Simulation summary

compound  symmetry  case  method  result
tetragonal ordered Mg0.2Cd0.8O  I4/m  (100) plane strained biaxially by +1%  PBEsol  lowest zone-center optical phonon frequency (negative if imaginary) 74.63 cm-1
hexagonal ordered Mg0.5Zn1.5Pt  P6/mmm  -  r2SCAN  lowest zone-center optical phonon frequency (negative if imaginary) 49.19 cm-1
trigonal H6IrNaSn  P3m1  cell parameters taken from NaPbIrH6  r2SCAN  lowest zone-center optical phonon frequency (negative if imaginary) -25.49 cm-1; ε_∞ (isotropic average) 5.791; polarization-averaged long-wavelength refractive index 2.406; refractive index difference n_e − n_o -0.440
tetragonal AgCd5  P4/mmm  -  MACE-MPA-0 (machine-learned potential)  lowest zone-center optical phonon frequency (negative if imaginary) 17.07 cm-1